Calculated properties

According to HSE06 on r2SCAN geometries, an O atom (bonded to 1 In, 2 Ga and 1 Zn; 3.77 Å from the defect) at an O vacancy holding two H (charge 0; as two H on metals; the missing O was bonded to 3 Ga; nearest metals Ga at 1.6 Å, Ga at 2.1 Å, Ga at 2.8 Å, Ga at 2.9 Å and Zn at 3.3 Å) in amorphous InGaZnO4 (cooled at 3 K/ps) (remark: such values missed their lab check; a learned potential made the glass; includes a lasting rearrangement of the glass) has a C_Q(¹⁷O) of -2.52 MHz.